Computed values

Calculations on the (10-11) facet of rhombohedral Pd-Au-Bi compound Pd2AuBi4 in R-3m (film thickness 7.8 Å) with mBEEF (remark: doubtful: it includes the strain energy of another functional's geometry) yield a surface energy per unit area of 0.43 J m⁻².
With r²SCAN, we obtain for the (110) surface of MgYScAl in F-43m (10.0 Å film) a work function Φ of 3.91 eV.
With MACE-MPA-0 (machine-learned potential), we obtain for Ca12Sn3SiO4 in P4/mmm (remark: doubtful: the cell and its end members may not have kept one structure) an energy relative to the composition-weighted average of Ca3SiO and Ca3SnO in their Pnma forms of 0.335 meV atom⁻¹.
Calculations on the (11-20) facet of rhombohedral CaGeO3 in R-3 (film thickness 7.7 Å) with r²SCAN yield an ionization potential (IP) of 6.22 eV.
With PBEsol, we obtain for the (010) surface of AgCuAl in P21/m (4.4 Å film) (remark: doubtful) a density of states within about 0.2 eV of the Fermi energy of 0.547 states/eV per atom.
Calculations on arsenic at the tellurium position in cubic Hg3Te2Cl2 in I2_13 (on 1 of 8 sublattice sites) with PBEsol yield a total spin moment m_s of the cell of 1 Bohr magnetons and a highest spin magnetic moment among all atomic sites of 0.250 Bohr magnetons.
With PBEsol, we obtain for a neutral bismuth antisite on the strontium site (3-fold site) in tetragonal Sr-Pt-Bi compound Sr8PtBi5 in I-4 (28 atoms per supercell) a density of states within about 0.4 eV of the Fermi energy of 0.473 states/eV per atom.
With MS-PBEl, we obtain for cubic Cr2Pt6B (chromium platinum boride) in Fm-3m a net magnetic moment μ of 0.80 μB per atom.
With HSE06, we obtain for the (10-10) facet of trigonal MgCd3Zn2S6 (magnesium cadmium zinc sulfide) in P31m (film thickness 17.9 Å) an average nearest-neighbor distance of 2.393 angstrom, a distance between the top and bottom atomic planes of the slab of 16.63 angstrom and a shortest interatomic distance of 2.260 angstrom.
With LDA, we obtain for a neutral native aluminum interstitial in monoclinic Y4Al4O11 (yttrium aluminum oxide) in Pm (38 atoms per supercell) a total spin moment m_s of the cell of 1 Bohr magnetons and a highest spin magnetic moment among all atomic sites of 0.274 Bohr magnetons.
With PBEsol, we obtain for the (100) facet of orthorhombic Mg-Ir-Cu compound Mg3IrCu in Cmcm (film thickness 6.7 Å) (remark: doubtful: the cell's symmetry or starting geometry may have kept it from a lower structure) a surface energy per unit area of 1.25 J m⁻².
Calculations on the (11-20) surface of AuIn4Sb in R-3m (9.2 Å film) with r2SCAN+SOC (remark: doubtful: it includes the strain energy of another functional's geometry) yield a surface energy per unit area of 0.46 J m⁻².
Calculations on monoclinic Ga2Ge2O7 in P2_1/c with r2SCAN+D3(BJ)-ATM yield a calculated min. direct gap of 3.395 eV.
Calculations on orthorhombic Fe-Co-Ni compound FeCo6Ni2 in Immm with PBEsol yield a heat of formation of 0.02 eV per atom.
Calculations on a neutral vacant arsenic site (site 1 of 4) in rhombohedral ordered In0.5Ga0.5As in R3 (32 atoms per supercell, pure elements as reference) with r²SCAN yield a defect formation energy of 2.86 eV.
Calculations on tetragonal CaZrO3 (calcium zirconium oxide) in I4/mcm with HSE06 yield a lattice constant a of 5.657 angstrom, a unit cell dimension c of 8.221 angstrom, a density of 4.527 g/cc, an average nearest-neighbor distance of 2.155 angstrom and an average distance from Ca to its 8 nearest neighbors of 2.659 angstrom. Measurements on CaZrO3 (perovskite type, Pnma) find a density of 4.621 g/cm³ (X-ray cell volume).